Simulation summary

| Formula | Case | Theory | Result |
|---|---|---|---|
| gaseous RhH(chd) | name: (1,3-cyclohexadiene)hydridorhodium | ωB97M-V//ωB97X-D3(BJ) | proportion of Rh 4d character in the vertically ionised molecular orbital 83 %; proportion of C 2p character in the vertically ionised molecular orbital 6 %; proportion of Rh 5s character in the vertically ionised molecular orbital 5 %; proportion of H 1s character in the vertically ionised molecular orbital 4 %; RMS radius of the vertically ionized orbital 1.2 Å |
| gaseous RhMe(CO)4 | name: tetracarbonyl(methyl)rhodium | ωB97M-V//ωB97X-D3(BJ) | proportion of Rh 4d character in the vertically ionised molecular orbital 57 %; proportion of C 2p character in the vertically ionised molecular orbital 16 %; proportion of C 2s character in the vertically ionised molecular orbital 12 %; proportion of O 2p character in the vertically ionised molecular orbital 11 %; RMS radius of the vertically ionized orbital 1.6 Å |